DFT results

compound  case  method  remark  result
Si–Sb bond cleavage in Si(OH)3–SbH2 (cluster model of Sb-doped Si) by aqueous OH⁻  3 further explicit waters, etchant at 1 mol/L, associative path  ωB97M-V/SMD//B3LYP-D4  this method missed its lab check  ΔG of the reactant complex vs. separated reactants (25 °C) -13.5 kJ/mol; Gibbs free energy change at 25 °C from the separated reactants to transition state 1 (Si-O bond-forming step) 37.7 kJ/mol; relative free energy ΔG of the adduct IM1 at 25 °C (separated reactants taken as zero) -2.3 kJ/mol; ΔG of the second intermediate vs. separated reactants (bond broken, new group bound to the center, 25 °C) -70.4 kJ/mol; Gibbs free energy of TS3 (H transfer) relative to the separated reactants at 25 °C -31.8 kJ/mol; relative free energy of the product complex (PC) at 25 °C, with the sum of the isolated reactants set to zero -91.7 kJ/mol
H3O⁺-mediated In–As bond hydrolysis in In(OH)2(H2O)–AsH2 (InAs cluster model) in aqueous solution  no further explicit waters, etchant at 1 mol/L, hydrolysis  ωB97M-V/SMD//B3LYP-D4  this method missed its lab check; includes the metal's uptake of water; the metal may hold too few waters; with so few waters the separated reactants lie too high, so the etchant seems too reactive  ΔG of the reactant complex vs. separated reactants (25 °C) -99.3 kJ/mol; first-TS Gibbs energy measured from the separated reactants, 2 H transfers, 25 °C 25.3 kJ/mol; free energy ΔG of the uncleaved intermediate (no group other than water added to the metal) measured from the separate reactants at 25 °C -47.8 kJ/mol; G(TS2) − G(separated reactants) for the In–As bond-breaking step at 25 °C -9.5 kJ/mol; relative free energy of the product complex (PC) at 25 °C, with the sum of the isolated reactants set to zero -12.4 kJ/mol